First-principles data

V20PdSi4C7 (Cmm2); r2SCAN meta-GGA; density 6.19 g/cm³; energy above competing phases 119 meV/atom; cohesive energy 5.78 eV/atom; states at Fermi level 0.45 per eV per atom
MgNi47Cu16 (I4/mmm); r2SCAN meta-GGA; density 9.16 g/cm³; energy above competing phases 62 meV/atom; cohesive energy 4.36 eV/atom; states at Fermi level 0.80 per eV per atom
magnesium orthostannate (Imma, No. 74); r2SCAN+rVV10; density 4.85 g/cm³; energy above competing phases 81 meV/atom; cohesive energy 5.13 eV/atom [observed: Mg2SnO4 (Fd-3m): density = 4.74 g/cm³]
Tl₂BiTe₃ (Immm, No. 71); r2SCAN+rVV10; density 8.31 g/cm³; energy above competing phases 49 meV/atom; cohesive energy 2.73 eV/atom; states at Fermi level 0.40 per eV per atom